Calculated properties

With r2SCAN+rVV10, we obtain for an isolated slab with 6 metal-atom layers built from bulk ferroelectric Pca21 HfO2 in the (101) orientation (spontaneous polarization along c, (1×2) supercell, 1 O²⁻/73 Å² shifted from the − face to the + face) (remark: not checked against measurements) an in-plane surface stress τ in the direction of the 5.01 Å cell vector (positive in tension) of -1.92 N/m, a surface stress f_⊥ (perpendicular to the 5.01 Å cell edge, positive for tension) of 4.88 N/m and an absolute off-diagonal component of the surface stress tensor, with one axis along the 5.01 Å cell edge of 0.23 N/m.